Simulation summary

Q: What does r²SCAN give for Ag located at the Σ5 (001) twist grain boundary of fcc Ir (segregation site: most open Ir, boundary area per solute atom = 0.74 nm²) (remark: this method missed its lab check)?
A: The segregation energy from a substitutional site in bulk Ir (negative if bound) is -0.88 eV.